Computed values

rev-vdW-DF2 predicts that SiMe3(NMe2) adsorbed on bare Pt(111) (coverage 0.94 per nm², intact) has a d_min(N_ads-Pt_surf) of 2.29 Å.